First-principles data

Within HSE06 hybrid DFT, the (110) surface of Ru4CoAl5 in P4/mmm (4.2 Å film) is found to have a net magnetic moment of 0.33 μB/atom. Within DFT-LDA, a (110) film of Ni2Sc3Mg2 (approximately 11 Å thick, indexed in the unit cell of the ordered structure) is found to have a net magnetic moment of 0.00 μB/atom. Within DFT (PBEsol), CrAlLa6O2 in Fm-3m (remark: doubtful: two programs disagree under PBEsol) is found to have a net magnetic moment of 0.39 μB/atom. Within DFT (PBEsol), a (001) film of NiCo (~8 Å thick ({10-11} of the parent hexagonal lattice), outermost Co replaced by Mn) is found to have a net magnetic moment of 1.55 μB/atom. Within HSEsol, the (100) Co2RhIr surface in I-4m2 (t_film = 5.4 Å) is found to have a net magnetic moment of 1.68 μB/atom. CdVI4 in C2/m was studied in v2-sregTM, where its net magnetic moment equals 0.50 μB/atom. BaSrTiRuO6 in F-43m was studied in HSE03, where its net magnetic moment equals 0.20 μB/atom. WFe2Pt3 in P4/mmm was studied in r2SCAN meta-GGA, where its net magnetic moment equals 1.19 μB/atom. Sc3CoCu2 in P4/mmm was studied in DFT-LDA, where its net magnetic moment equals 0.00 μB/atom. the (11-20) MoBaF6 surface in R-3m (t_film = 3.7 Å) was studied in PBEsol+SOC, where its net magnetic moment equals 0.25 μB/atom. Within HSE06 hybrid DFT, a (010)-oriented surface of Fe2P2O7 (iron(II) diphosphate) in P2_1/c (t_film = 9.8 Å) is found to have a net magnetic moment of 0.73 μB/atom. A sheet of FeTaTe2 in P3m1 (1-layer) was studied in r2SCAN+rVV10, where its net magnetic moment equals 0.25 μB/atom.